Ru(chd)(CO)3-dosed a-HfO2, 6.7 OH/nm², i.e. Ru(chd)(CO)3 → Ru(chd)(CO)2* + CO, H2 adsorbed, 1.19 nm² cell | rev-vdW-DF2//r2SCAN+rVV10 (remark: not checked against measurements; one patch of a glass that a learned potential made) | adsorption energy for molecular (undissociated) adsorption, negative if favorable -0.09 eV
bare (100) face of TiN, MoO2Cl2 adsorbed on a full inhibitor layer of 1-octanethiol (bound by OctSH → C8H17S* + ½ H2; 5.6 per nm²), less one molecule per cell,, 1.78 nm² cell | rev-vdW-DF2//r2SCAN+rVV10 (remark: not checked against measurements; the adsorbed precursor has a lower state, perhaps behind a barrier; the reference layer relaxed to a lower form) | adsorption energy for molecular (undissociated) adsorption, negative if favorable -0.39 eV
bare W(110), H2O adsorbed on a full inhibitor layer of C6H6 (bound by C6H6 → C6H5* + ½ H2; 2.7 per nm²), 1.48 nm² cell | r2SCAN+rVV10 (remark: this method missed its lab check on layers' densities and losses; includes a rearrangement of the surface) | adsorption energy for molecular (undissociated) adsorption, negative if favorable -0.39 eV
α-cristobalite SiO2(101) with 4.9 single silanols per nm², MoCl5 adsorbed on a full inhibitor layer of (dimethylamino)trimethylsilane (bound by SiMe3(NMe2) + H* → SiC3H9* + C2H7N; 2.5 per nm²), 1.63 nm² cell | rev-vdW-DF2//r2SCAN+rVV10 (remark: not checked against measurements) | adsorption energy for molecular (undissociated) adsorption, negative if favorable -0.42 eV
bare Ru(0001), tricarbonyl(trimethylenemethane)ruthenium adsorbed on a full inhibitor layer of 1-octanethiol (bound by OctSH → C8H17S* + ½ H2; 5.7 per nm²), less one molecule per cell,, 1.57 nm² cell | rev-vdW-DF2//r2SCAN+rVV10 (remark: not checked against measurements; the reference layer relaxed to a lower form) | adsorption energy for molecular (undissociated) adsorption, negative if favorable -0.28 eV
bare copper(111), bis(ethylcyclopentadienyl)ruthenium adsorbed on a full inhibitor layer of thiophene (bound by thiophene → C4H3S* + ½ H2; 4.7 per nm²), 1.48 nm² cell | optB88-vdW//r2SCAN+rVV10 (remark: not checked against measurements) | adsorption energy for molecular (undissociated) adsorption, negative if favorable -0.91 eV